When Ir₂CaBaGe₆ (space group Amm2, no. 38) is calculated with MACE-MPA-0 (machine-learned potential) (remark: without LO-TO splitting), the highest phonon wavenumber at q = 0 (without LO–TO splitting) is 232 cm^-1.
We ran HSE06 on Al₂RuTi (space group F4̄3m, no. 216) (at 12 GPa) and found that its calculated bandgap is 1.03 eV.
We ran HSE06+D3(BJ) on CdCa₃F₄Cl₄ (space group Pm, no. 6) and found that its directionally averaged hole effective mass (harmonic mean) is 2.171 m0, its Voigt–Reuss–Hill shear modulus is 14.35 GPa, its E_VRH is 36.78 GPa, its highest Γ-point phonon frequency of the simulation cell is 371.7 cm^-1, its ΔH_mix relative to CdFCl (R3̄m) and CaFCl (R3̄m) is -5.325 meV per atom and its Poisson's ratio (Voigt–Reuss–Hill average) is 0.281.
When YSc3C2Se2 (space group P3m1) is calculated with SCAN+rVV10, the calculated bandgap is 0.00 eV.
When Mg3Cu3S4Te2 (space group P3m1) is calculated with rev-vdW-DF2, the density of states within about 0.4 eV of the Fermi energy is 0.594 states/eV per atom.
When Ca3Mg2Cu2As4 (space group P-3m1) is calculated with PBEsol, the calculated bandgap is 0.25 eV.
When Pd₄Mo (space group I4/m, no. 87) (under biaxial strain of +1% in the (001) plane) is calculated with LDA (VWN), the density of states within about 0.2 eV of the Fermi energy is 0.825 states/eV per atom.
When V₃NbSc₄Si₄ (space group I4̄2m, no. 121) is calculated with SevenNet-l3i5 (machine-learned potential), the average volume per atom is 17.2 Å3/atom.
When WVNb (space group P3m1, no. 156) is calculated with PBEsol, the B0 is 228 GPa.
We ran PBEsol on CdPb₃S₂Se₂ (space group R3m, no. 160) (uniaxial strain ∥ [112̄0]: -3%) and found that its lowest optical phonon frequency at Γ (imaginary shown as negative) is 39.81 cm^-1.
When MnBa₂TeO₆ (space group Fm3̄m, no. 225) (under biaxial strain of +1.5% in the (001) plane) is calculated with HSE06 (remark: not the ground state), the lowest optical phonon frequency at Γ (imaginary shown as negative) is 84.01 cm^-1.
When Ga₂LiNaTe₄ (space group I4̄, no. 82) is calculated with HSE06, the calculated bandgap is 2.44 eV.